Computed values

rhombohedral LiVSe2 (R3m, #160), (11-20) surface plane, 6.7 Å slab by SCAN+rVV10 -> ionization energy 5.16 eV
monoclinic Sc6O3N2 (C2/m, #12) by OFR2 -> average volume per atom 12.2 Å3/atom